Simulation summary

## gallium nitride, point defect Os_Ga, charge +2, spin 1/2, about Cs symmetry, nucleus: Ga with 4 N at 1.93 to 2.03 Å, 3.27 Å from the atom with the most spin, mean of 2 alike
DD-PBE0 on HSE06 geometries results
remark: the isotropic part lacks core polarization
Fermi contact term for ⁶⁹Ga: 19.5 MHz
axial hyperfine coupling constant b of ⁶⁹Ga (with A∥ = a + 2b): 4.87 MHz